When Al substituting for Sn (site 2 of 2) in SrCa3Sn4O12 (Pm) (1 in 8) is calculated with GGA-PBEsol, the M_tot per cell is 1 μB and the maximum spin magnetic moment on a single atom is 0.205 μB. We ran r²SCAN on a neutral Ni vacancy (V_Ni) in Co2NiTe4 (I4_1/amd) (28 atoms per supercell) and found that its D(E) averaged from about 0.4 eV below to about 0.4 eV above E_F is 0.440 states/eV per atom.